DFT results

Compound  Space group  Theory  Result
CuPO₃F·2H₂O  P2₁/c  r2SCAN+U+rVV10  average spin moment per Cu atom including induced moments 1 μ_B
Cr₂NiIr₂  C2/m  r2SCAN  average spin moment per Cr atom including induced moments 1.91 μ_B
LuCrO₂  P2/c  r2SCAN  average spin moment per Cr atom including induced moments 4.28 μ_B
Cs3RbMn2Br9  P-3m1  r2SCAN  average spin moment per Mn atom including induced moments 4.49 μ_B
Ba₂TaVS₆  C2/m  r2SCAN  average spin moment per V atom including induced moments 1.79 μ_B
Cs2CrH4F10  P21/c  r2SCAN+U  average spin moment per Cr atom including induced moments 2 μ_B
TiVCu₄Al₂  P4/mmm  r2SCAN  average spin moment per V atom including induced moments 1.8 μ_B
CsEuBr3  Pnma  r2SCAN+U  average spin moment per Eu atom including induced moments 6.95 μ_B
LaCoF₅  C2/c  r2SCAN+U  average spin moment per Co atom including induced moments 3 μ_B
GdY(PO4)2  I-4m2  r2SCAN  average spin moment per Gd atom including induced moments 7 μ_B
BaCa2VF8  P2/m  r2SCAN+U  average spin moment per V atom including induced moments 3 μ_B
LiMn(HPO4)2  P21212  r2SCAN+U  average spin moment per Mn atom including induced moments 4 μ_B